Crystal  Symmetry  Theory  Result
Hf₂C  P-3m1  DFT-r2SCAN  DOS near EF (about ±0.2 eV) 0.616 states/eV per atom; mean Fermi velocity ⟨vF⟩ 3.648 10⁵ m/s
Y₄AlBi₅  I4/m  DFT-r2SCAN  volume per atom 30.8 Å^3/atom